First-principles data

compound & space group & measured & method & result \\
\hline
Sn$_4$Ni$_2$Sr$_3$ & C2/m, monoclinic & - & r2SCAN & total DOS at the Fermi energy calculated with SOC 0.55 per eV per atom \\
PtCdPb$_2$O$_6$ & Cmmm, orthorhombic & - & r2SCAN & plasma frequency 1.67 eV; Fermi-surface rms average of v$_F$ 3.74 ×10⁵ m/s; ρλ 70.9 ×10⁻¹⁶ Ω m²; lowest plasma frequency ω$_p$ 1.13 eV; ω$_p$,max 2.30 eV; ρλ along the most favorable axis 36.8 ×10⁻¹⁶ Ω m² \\
Cu4InGe & F-43m & - & r2SCAN & real part of the relative permittivity at 633 nm -18; ε$_2$ at 633 nm 24 \\
barium cerium niobate (Ba$_2$CeNbO$_6$) & I4/m, no. 87 & - & r2SCAN+U & enthalpy of formation -3.40 eV per atom \\
Rh$_5$TiMg$_4$ & P4/mmm, tetragonal & - & r2SCAN & perceptual lightness L* 76; redness (a*) 0.00; yellowness (b*) 1; C* 1 \\
V$_3$O$_5$F & Pm, monoclinic & - & r2SCAN+U & electron effective mass m* 2.30 m0 \\
Y$_6$C$_2$OSe$_3$ & C2/m, monoclinic & - & r2SCAN & DOS at the Fermi level 0.33 per eV per atom \\
Sn$_{12}$Pt$_{11}$Sr$_6$ & Ibam, orthorhombic & - & r2SCAN & first-neighbor distance r(Pt–Sn) 2.64 Å; first-neighbor distance r(Sr–Pt) 3.21 Å \\
Sc$_3$Y & Imm2, orthorhombic & - & r2SCAN & plasma frequency 2.67 eV; Fermi-surface rms average of v$_F$ 2.97 ×10⁵ m/s; ρλ 21.4 ×10⁻¹⁶ Ω m²; lowest plasma frequency ω$_p$ 2.33 eV; ω$_p$,max 3.09 eV; ρλ along the most favorable axis 16.2 ×10⁻¹⁶ Ω m² \\
MnPtCuZn & F-43m & - & r2SCAN & total DOS at the Fermi energy calculated with SOC 0.33 per eV per atom; E$_{coh}$ (SOC) 3.82 eV per atom \\
L12-ordered IrMn$_3$ & - & band gap 0 eV (L12 (AuCu3 type), metallic, no gap) & r2SCAN & theoretical fundamental gap including spin–orbit effects 0.00 eV \\
TcK$_4$O$_5$ & I4, tetragonal & - & r2SCAN & depth of the opposite-spin VBM below the overall VBM 1.45 eV; spin splitting between the conduction band edges 0.32 eV \\
CsH$_4$I$_3$ & C2/m, monoclinic & - & r2SCAN+rVV10 & shortest H–H distance 0.75 Å; shortest I–I distance 2.95 Å; first-neighbor distance r(Cs–H) 3.34 Å \\
C16H12FNO5S & P-1 & - & r2SCAN+rVV10 & average partial charge on carbon by Bader partitioning 0.25 e; average partial charge on hydrogen by Bader partitioning 0.10 e; average partial charge on oxygen by Bader partitioning -1.28 e; average partial charge on nitrogen by Bader partitioning -1.26 e; average partial charge on sulfur by Bader partitioning 3.16 e; average partial charge on fluorine by Bader partitioning -0.68 e \\
VSc$_2$FeO$_6$ & P1, triclinic & - & r2SCAN+U & 45 component of the elastic stiffness tensor in Voigt notation -4.1 GPa; 46 component of the elastic stiffness tensor in Voigt notation -7.1 GPa; 56 component of the elastic stiffness tensor in Voigt notation 4.3 GPa \\
ScCa$_2$F$_7$ & P2$_1$/c, monoclinic & - & r2SCAN+SOC & VB spin splitting 0.00 meV; coefficient α of the SOC-induced valence-band spin splitting 0.00 eV Å; conduction-band spin splitting Δ$_c$ 0.00 meV; linear spin-splitting coefficient of the conduction band 0.00 eV Å \\
Al$_2$Pd$_3$La & P6/mmm, hexagonal & - & r2SCAN & ρ × λ (worst axis) 19.4 ×10⁻¹⁶ Ω m² \\
VPbTlCl$_6$ & P312, trigonal & - & HSE06 & size of the largest magnetic moment inside any vanadium atomic sphere 1.76 μ_B \\
IrFeZnO$_6$ & P$\bar{3}$1c, trigonal & - & r2SCAN+SOC & MAE per unit volume 13.9 MJ/m³; anisotropy energy E$_{ani}$ 4.2 meV per magnetic atom \\
NiCo$_9$V$_2$ & P4/mmm, tetragonal & - & r2SCAN & mean atomic volume 10.8 Å³ per atom \\
Sr$_2$CoTcO$_6$ & #2 & - & r2SCAN+U & largest magnetic moment from the spin density integrated over an atomic sphere 2.62 μ_B \\
ZnMgYLa & P4mm, tetragonal & - & r2SCAN & number of electrons in occupied 5d states per La atom 2.7; band center ε_5d − E$_F$ of occupied La states -1.25 eV; number of electrons in occupied 4f states per La atom 0.1; band center ε_4f − E$_F$ of occupied La states -0.77 eV; number of electrons in occupied 4d states per Y atom 2.5; band center ε_4d − E$_F$ of occupied Y states -1.36 eV \\
PdScLa & P4/nmm, tetragonal & - & r2SCAN & number of electrons in occupied 4d states per Pd atom 9.2; band center ε_4d − E$_F$ of occupied Pd states -3.62 eV \\
BiGdLi$_4$O$_6$ & C2, monoclinic & - & r2SCAN & electron effective mass for density of states calculations 0.42 m0; effective DOS N$_c$ (T = 300 K) 6.9e+18 cm⁻³; separation between the lowest conduction band and the next one of the same spin 2.74 eV; energy separation to the opposite-spin conduction band minimum 0.04 eV; effective mass of holes 3.6 m0; density of states effective mass of holes 4.2 m0 \\